Calculated properties

Task: estimate the DFT-HSE06 result for LiCa2CeTe4 in #10.
Answer: calculated E_gap 1.51 eV

Task: estimate the r²SCAN+U+rVV10 result for CrSn2F6 in #2.
Answer: electron effective mass 0.70 mₑ